DFT results

Calculations on a surface Pt atom (bonded to 9 Pt, and to Mo of the adsorbate; 0.1 Å below the adsorbate-free surface's top heavy atom) beside the adsorbed product of the step Mo(CO)6 → Mo(CO)5* + CO* on bare Pt(111) (coverage 0.94 per nm²) with r2SCAN+rVV10 (remark: the program warned about the relaxation's electronic state; the product may have lower forms) yield a minimum bond distance r_min(Pt–Pt) of 2.66 Å, a longest Pt-Pt bond distance of 3.12 Å and a Pt–Mo bond length to the adsorbate of 2.60 Å.